{"compound": "SnTeZr", "space_group": "P4/nmm", "system": "neutral Sn-on-Zr antisite defect (Sn_Zr), 24-atom cell, from the pure elements", "method": "RPBE", "remark": "doubtful: it includes the strain energy of another functional's geometry", "defect formation energy [eV]": 2.63}
{"compound": "GaIn3SSe3", "space_group": "P3m1", "system": "neutral Ga monovacancy (V_Ga), 32-atom cell, from the pure elements", "method": "DFT-LDA", "remark": "doubtful: it includes the strain energy of another functional's geometry", "defect formation energy [eV]": 2.38}
{"compound": "O6PbSrTiZr", "space_group": "I-4", "system": "(100)-oriented surface, 11.4 Å film", "method": "revPBE", "computed smallest direct gap [eV]": 2.602}
{"compound": "Ga2AlP2Sb", "space_group": "P3m1", "system": "(11-20) surface, 6.0 Å film", "method": "GGA-PBEsol", "ionization energy [eV]": 5.13}
{"compound": "AuLa2Pt", "space_group": "Amm2", "method": "GGA-PBEsol", "lattice constant a [Å]": 4.603, "lattice constant b [Å]": 3.947, "lattice constant c [Å]": 11.19, "density [g/cm³]": 10.94, "mean distance to the nearest neighbour [Å]": 3.046, "shortest distance between two atoms [Å]": 3.036}
{"compound": "C7NZr8", "space_group": "Fm-3m", "method": "PET-OMAD-S (machine-learned potential)", "energy of mixing from ZrN and ZrC in the Fm-3m structure [meV/atom]": -32.00}
{"compound": "C2NbSi", "space_group": "P63mc", "method": "MACE-MPA-0 (machine-learned potential)", "shear modulus (Hill average) [GPa]": 49.82, "Young's modulus (Hill average) [GPa]": 131.8, "elastic constant C11 [GPa]": 206.2, "elastic constant C12 [GPa]": 85.32, "elastic constant C13 [GPa]": 90.84, "elastic constant C33 [GPa]": 172.5}
{"compound": "rutile hafnia", "system": "(001)-oriented surface, 11.3 Å film", "method": "GGA-PBE", "surface energy [J/m2]": 1.88}